| Formula | Symmetry | Case | Method | Result |
|---|---|---|---|---|
| V3P | I-4 | neutral C interstitial, 32-atom cell | r2SCAN | density of states within about 0.4 eV of the Fermi level 0.755 states/eV per atom |
| SrPb₅Te₆ | P-31m | - | N12 | shear modulus (Hill average) 18.51 GPa; Young's modulus (Hill average) 47.73 GPa; highest zone-centre vibration of the computed cell 119.8 cm⁻¹; energy of mixing from SrTe and PbTe in the P63/mmc structure 1.489 meV/atom; Poisson's ratio (Hill average) 0.289; longitudinal speed of sound in a polycrystal 2.893 km/s |
| Pt₄Cu₅ | I4/mmm | (001) surface, 3.8 Å slab | PBEsol | work function 5.34 eV |
| La4N2O3 | C2/m | neutral La vacancy (6-fold site), 45-atom cell | r2SCAN | mean outward shift of the defect site's first shell of neighbours 0.317 Å; largest shift of a host atom 0.384 Å |
| FeCoNi₃ | R3m | - | PBEsol | lattice constant a 2.456 Å; lattice constant c 30.27 Å; density 9.165 g/cm³; mean distance to the nearest neighbour 2.450 Å; shortest distance between two atoms 2.440 Å |
| PbSnS₂ | - | (10-10) surface slab, parent-cubic {211} orientation, thickness of about 8 Å, with replacement of the outermost lead by mercury | LDA | electron affinity 4.85 eV |
| BaSr₂Mg | C2/m | Ag at the Mg position, 1 out of 8 | HSE06 | density of states within about 0.4 eV of the Fermi level 0.920 states/eV per atom |
| InNbO4 | P2/c | Gd substituting for Nb, 1 in 4 | PBEsol | substitution energy 3.66 eV |